Calculated properties

At the r²SCAN level, YZn2Ga2 in I4/mmm shows an a-axis lattice constant of 4.074 Å, a lattice constant c of 10.79 Å, a crystal density of 6.660 g/cm3, a mean nearest-neighbour distance of 2.585 Å and a shortest interatomic contact of 2.366 Å. According to PBEsol, Gd2Nb2PO7 in P1, #1 (close pair) has an a-axis lattice constant of 6.919 Å, a lattice constant b of 6.870 Å, a lattice constant c of 7.465 Å and a shortest P···P pair distance d_min of 2.124 Å. According to PBEsol, O substituting for F in PdNF in P-1 (1 in 12) has an a-axis lattice constant of 3.025 Å, a lattice constant b of 5.003 Å, a lattice constant c of 5.603 Å, an average nearest-neighbor distance at the doped site of 1.955 Å and a change in average atomic volume of -1.010 %. According to r2SCAN+D3(BJ), AlSCl in P21/m, #11 has an a-axis lattice constant of 5.377 Å, a lattice constant b of 3.642 Å and a lattice constant c of 7.397 Å.